We ran PBE on the (11-20) surface of ScAlO3 (R3c) (10.1 Å film) and found that its VBM depth below vacuum is 6.61 eV.

We ran HSE06@PBE on a (100) slab of lanthanum silver oxysulfide (P4/nmm, No. 129) (8.1 Å film) and found that its VBM depth below vacuum is 4.73 eV.

When a (11-20) slab of alpha-germanium telluride (8.3 Å film) is calculated with SCAN, the VBM depth below vacuum is 4.71 eV.

We ran PBE on the (100) surface of CsRbO2 (Imm2) (6.3 Å film) and found that its VBM depth below vacuum is 1.93 eV.

We ran LDA on a (100) slab of GaIn2P3 (I-4m2, No. 119) (6.1 Å film) and found that its VBM depth below vacuum is 5.36 eV.

When a (101) slab of tetragonal thallium indium diselenide (7.8 Å film) is calculated with HSE06@PBE, the VBM depth below vacuum is 5.33 eV.

We ran HSE06@PBE on a (100) slab of Zn2CdS3 (I-4m2, No. 119) (7.9 Å film) and found that its VBM depth below vacuum is 6.71 eV.

We ran PBE on the (11-20) surface of InGaAsSb (P3m1) (6.5 Å film) and found that its VBM depth below vacuum is 4.92 eV.

When a (100) slab of alpha-cristobalite-like carbon dioxide (P41212, No. 92) (6.0 Å film) is calculated with PBE, the VBM depth below vacuum is 8.63 eV.

We ran PBE on a (11-20) slab of ordered Ga0.5Al0.5P (R3m, No. 160) (5.8 Å film) and found that its VBM depth below vacuum is 5.47 eV.

We ran PBE+D3(BJ) on an atomically thin sheet of 2H-tin disulfide (1 layer) and found that its VBM depth below vacuum is 6.76 eV. As measured, SnS2 (P-3m1) has an ionisation energy of 6.44 eV (single crystal, 300 K, slight surface contamination, possible band bending, XPS).

We ran r²SCAN on the (100) surface of Ga4AlP5 (I-4m2) (3.9 Å film) and found that its VBM depth below vacuum is 5.91 eV.